DFT results

crystal & space group & case & theory & remark & result \\
\hline
ZnO & - & zinc-site copper (CuZn), 1 × 10^20 defects per cm^3, each with charge +1 and 2 unpaired electrons, no phonon scattering by free carriers & HSE06 (partly with r2SCAN force constants) + T-matrix and Boltzmann transport & the same calculation in r2SCAN missed its lab check on dopants that give free carriers; the defect's scattering is probably a little low; leaves out scattering by the defect's spin or reorientation; the change in the bonds probably reaches beyond the atoms calculated; from a small supercell, whose images affect the defect strongly & phonon thermal conductivity normal to the c-axis at room temperature 34.6 W m⁻¹ K⁻¹; lattice contribution to the thermal conductivity in the c direction at room temperature 39.4 W m⁻¹ K⁻¹ \\
rhombohedral ZnInGaO4 & R3m & gallium-site sodium (NaGa), ordered approximant, net defect charge -2 e, 1×10²⁶ defects/m³, e-ph scattering omitted & PBEsol (partly with r2SCAN force constants) + T-matrix and Boltzmann transport & the same calculation in r2SCAN missed its lab check on dopants that give free carriers; the defect's scattering is probably a little low; the real, disordered material conducts heat much less well & lattice contribution to the thermal conductivity in the c direction at room temperature 14.6 W m⁻¹ K⁻¹ \\
MgO & - & magnesium-site antimony (SbMg), [defect] = 1×10²⁰ cm⁻³, q = -1, ignoring scattering from mobile carriers & r2SCAN + T-matrix and Boltzmann transport & this method missed its lab check on dopants that give free carriers; may not be converged in the phonon mesh & lattice thermal conductivity at room temperature with defect scattering from the mass difference only 43.5 W m⁻¹ K⁻¹ \\
AlSb & - & interstitial zinc (Zn_i), N_defect = 1E+20 cm-3, zero defect charge & r2SCAN + T-matrix and Boltzmann transport & this method missed its lab check & κ_L (300 K, boundary MFP 20 nm) 4.62 W m⁻¹ K⁻¹; κ_L (300 K, boundary MFP 100 nm) 9.60 W m⁻¹ K⁻¹; κ_L (300 K, boundary MFP 1000 nm) 16.8 W m⁻¹ K⁻¹ \\
monoclinic HfO2 & - & hafnium-site copper (CuHf), charge -2, 1 unpaired electron, off-site Cu, no free-carrier scattering, 1×10²⁰ cm⁻³, direction-averaged & PBEsol (partly with r2SCAN force constants) + T-matrix and Boltzmann transport & the same calculation in r2SCAN missed its lab check on dopants that give free carriers; leaves out scattering by the defect's spin or reorientation; the host's anharmonic force constants fit less well than usual & lattice thermal conductivity at room temperature with defect scattering from the mass difference only 12.5 W m⁻¹ K⁻¹ \\
ZnTe & - & tellurium-site fluorine (FTe), charge state +1, off-center F, free-carrier scattering neglected, defect concentration 1×10²⁰ cm⁻³ & PBEsol (partly with r2SCAN force constants) + T-matrix and Boltzmann transport & the same calculation in r2SCAN missed its lab check on dopants that give free carriers; the defect's scattering is probably a little low & lattice thermal conductivity at room temperature with defect scattering from force-constant changes only 6.57 W m⁻¹ K⁻¹ \\
cubic BN & F-43m & interstitial magnesium (Mg_i), N_defect = 1E+20 cm-3, zero defect charge & r2SCAN + T-matrix and Boltzmann transport & this method missed its lab check & lattice thermal conductivity at room temperature with defect scattering from force-constant changes only (defect mass neglected) 260 W m⁻¹ K⁻¹ \\
alpha-Ga2O3 & - & interstitial magnesium (Mg_i), [defect] = 1×10²⁰ cm⁻³, q = +2, ignoring scattering from mobile carriers & r2SCAN + T-matrix and Boltzmann transport & this method missed its lab check on dopants that give free carriers; the defect's scattering is probably a little low & phonon thermal conductivity normal to the c-axis at room temperature 13.2 W m⁻¹ K⁻¹; lattice contribution to the thermal conductivity in the c direction at room temperature 14.0 W m⁻¹ K⁻¹ \\
GaSb & - & gallium-site cobalt (CoGa), 1 × 10^20 defects per cm^3, each with charge -1 and 3 unpaired electrons, no phonon scattering by free carriers & r2SCAN + T-matrix and Boltzmann transport & this method missed its lab check on dopants that give free carriers; the defect's scattering is probably a little low; leaves out scattering by the defect's spin or reorientation & κ_L (300 K, boundary MFP 20 nm) 4.23 W m⁻¹ K⁻¹; κ_L (300 K, boundary MFP 100 nm) 9.49 W m⁻¹ K⁻¹; κ_L (300 K, boundary MFP 1000 nm) 19.2 W m⁻¹ K⁻¹ \\
β-Si3N4 & P63/m & interstitial iron (Fe_i), 1×10^20 uncharged defects per cm³, each with 2 unpaired electrons, mean over directions & r2SCAN + T-matrix and Boltzmann transport & this method missed its lab check; leaves out scattering by the defect's spin or reorientation; may not be converged in the phonon mesh; this method makes the pure crystal's conductivity far too high; rough, as an atom is too loosely held to be harmonic & lattice thermal conductivity at room temperature with defect scattering from force-constant changes only (defect mass neglected) 124 W m⁻¹ K⁻¹ \\
4H-SiC & - & carbon-site tungsten (WC), 4H, W on the C(h) site, off-center (interstitial–vacancy-like), q = +3, 1 unpaired electron, 1×10²⁰ cm⁻³, no free-carrier scattering, direction-averaged & PBEsol (partly with r2SCAN force constants) + T-matrix and Boltzmann transport & the same calculation in r2SCAN missed its lab check on dopants that give free carriers; the defect's scattering is probably a little low; leaves out scattering by the defect's spin or reorientation; from a small supercell, whose images affect the defect strongly & κ_L (300 K, boundary MFP 20 nm) 18.9 W m⁻¹ K⁻¹; κ_L (300 K, boundary MFP 100 nm) 31.1 W m⁻¹ K⁻¹; κ_L (300 K, boundary MFP 1000 nm) 41.2 W m⁻¹ K⁻¹ \\
cubic diamond (C) & - & substitutional rhenium impurity (ReC), 1 × 10^20 defects per cm^3, each with charge +1 and 2 unpaired electrons, no phonon scattering by free carriers & r2SCAN + T-matrix and Boltzmann transport & this method missed its lab check on dopants that give free carriers; leaves out scattering by the defect's spin or reorientation & lattice thermal conductivity at room temperature with defect scattering from the mass difference only 494 W m⁻¹ K⁻¹; lattice thermal conductivity at room temperature with defect scattering from force-constant changes only 713 W m⁻¹ K⁻¹ \\
monoclinic ZrO2 & - & zirconium-site germanium (GeZr), charge state 0, defect concentration 1×10²⁰ cm⁻³, orientational average & PBEsol (partly with r2SCAN force constants) + T-matrix and Boltzmann transport & the same calculation in r2SCAN missed its lab check; the host's anharmonic force constants fit less well than usual & κ_L (300 K, boundary MFP 20 nm) 4.76 W m⁻¹ K⁻¹; κ_L (300 K, boundary MFP 100 nm) 6.91 W m⁻¹ K⁻¹; κ_L (300 K, boundary MFP 1000 nm) 9.02 W m⁻¹ K⁻¹ \\
alpha-Al2O3 & - & aluminum-site carbon (CAl), [defect] = 1×10²⁰ cm⁻³, q = -1, ignoring scattering from mobile carriers & HSE06 (partly with r2SCAN force constants) + T-matrix and Boltzmann transport & the same calculation in r2SCAN missed its lab check on dopants that give free carriers; the defect's scattering is probably a little low & phonon thermal conductivity normal to the c-axis at room temperature 27.9 W m⁻¹ K⁻¹; lattice contribution to the thermal conductivity in the c direction at room temperature 29.0 W m⁻¹ K⁻¹ \\
c-In2O3 & - & indium-site nickel (NiIn), In site of S6 symmetry, q = -1, 2 unpaired e⁻, no free-carrier scattering, n_d = 1×10²⁰ cm⁻³ & HSE06 (partly with r2SCAN force constants) + T-matrix and Boltzmann transport & the same calculation in r2SCAN missed its lab check on dopants that give free carriers; leaves out scattering by the defect's spin or reorientation & lattice thermal conductivity at room temperature with defect scattering from the mass difference only 12.5 W m⁻¹ K⁻¹ \\
GaN & - & gallium-site manganese (MnGa), 1 × 10^20 defects per cm^3, each with charge +2 and 2 unpaired electrons, no phonon scattering by free carriers & PBEsol (partly with r2SCAN force constants) + T-matrix and Boltzmann transport & the same calculation in r2SCAN missed its lab check on dopants that give free carriers; the defect's scattering is probably a little low; leaves out scattering by the defect's spin or reorientation; the change in the bonds probably reaches beyond the atoms calculated; from a small supercell, whose images affect the defect strongly & phonon thermal conductivity normal to the c-axis at room temperature 149 W m⁻¹ K⁻¹; lattice contribution to the thermal conductivity in the c direction at room temperature 142 W m⁻¹ K⁻¹ \\